DFT results

We ran r2SCAN on Zr substituted on the Co sublattice at the Si-terminated CoSi2(111) ‖ Ta-terminated WC-type TaN(0001) coincidence interface (substituting on the most open Co site, one solute atom per 0.86 nm², matched at 7:12 surface cells, rotated by 10.9°, TaN strained by -2.2% and -2.2%) (remark: not checked against measurements; an idealized interface, with no sites tried inside the TaN) and found that its segregation energy from its most stable form, off the lattice sites beside an empty Co site, in bulk CoSi2 (negative if bound) is -1.81 eV.